| crystal | system | functional | result |
|---|---|---|---|
| single gas-phase pair of neutral P and V atoms | best candidate found for the electronic ground state | scalar-relativistic r²SCAN | energy gap between the two lowest electronic configurations found at 0.9 Å 0.25 eV; energy gap between the two lowest electronic configurations found at 1 Å 0.43 eV; energy gap between the two lowest electronic configurations found at 1.2 Å 0.42 eV; energy gap between the two lowest electronic configurations found at 1.3 Å 0.77 eV; energy gap between the two lowest electronic configurations found at 1.4 Å 0.15 eV; energy gap between the two lowest electronic configurations found at 1.5 Å 0.42 eV |
| an isolated pair of neutral Ne and Zr atoms | lowest electronic state found | scalar-relativistic r²SCAN | energy gap between the two lowest electronic configurations found at 0.6 Å 0.76 eV; energy gap between the two lowest electronic configurations found at 0.7 Å 0.90 eV; energy gap between the two lowest electronic configurations found at 0.8 Å 0.14 eV; energy gap between the two lowest electronic configurations found at 0.9 Å 0.24 eV; energy gap between the two lowest electronic configurations found at 1 Å 0.68 eV; energy gap between the two lowest electronic configurations found at 1.1 Å 0.76 eV |